First-principles data

* ScNiSn (space group Pnma, No. 62), (101) surface, spin-restricted: r2SCAN meta-GGA surface energy per unit area 1.23 J m-2